DFT results

## Na3TbMo2O6 in #12
HSE06 results
remark: 4f levels left out
calculated band gap: 3.54 eV

## Fr3ICl2 in #164
r²SCAN+rVV10 results
calculated band gap: 3.96 eV

## CaAgScCl6 in P-31c
HSE06 results
calculated band gap: 4.43 eV

## C8H6CaO5 in #14
HSE06 results
calculated band gap: 4.83 eV

## Ni5Pt4 in C2/m
HSE06 results
calculated band gap: 0.00 eV

## La6GeS3Cl2 in #12
r²SCAN+rVV10 results
calculated band gap: 0.00 eV

## K2ScSbTe4 in #10
HSE06 results
calculated band gap: 1.69 eV

## Cs3LaHo2Se6 in #12
HSE06 results
remark: 4f levels left out
calculated band gap: 2.69 eV

## AuCr4S8 in F-43m
HSE06 results
calculated band gap: 0.00 eV

## Ta5Nb4Au in P4/mmm
r²SCAN results
calculated band gap: 0.00 eV

## Tl3Sc(BO3)2 in #164
HSE06 results
calculated band gap: 3.36 eV

## BaLaBiO4 in #74
HSE06 results
calculated band gap: 3.00 eV

## C10H6ClNO2 in #14
r²SCAN+rVV10 results
calculated band gap: 2.48 eV

## MnScWO6 in P42nm
r²SCAN+U results
calculated band gap: 1.35 eV

## AsOCl in P21/c
HSE06 results
calculated band gap: 3.49 eV

## Cu2AuGaTe4 in #121
HSE06 results
calculated band gap: 0.00 eV

## Rb2HgMnBr6 in #12
HSE06 results
calculated band gap: 1.59 eV

## ZrCoSi in #63
r²SCAN results
calculated band gap: 0.00 eV

## C13H15NO6 in P-1
HSE06 results
calculated band gap: 3.70 eV

## KIrZnH6 in #149
HSE06 results
calculated band gap: 3.78 eV

## Ba2YAg5Se6 in #12
HSE06 results
calculated band gap: 1.92 eV

## Bi2ZnO6 in #162
HSE06 results
calculated band gap: 1.16 eV
measured: Bi2ZnO6 (P42/mnm): optical gap = 1.53 eV (diffuse reflectance)

## LuWO4Cl in #12
HSE06 results
calculated band gap: 4.52 eV

## rhombohedral indium sesquioxide
HSE06 results
calculated band gap: 2.74 eV
measured: band gap = 3.0 eV (corundum type, approximate)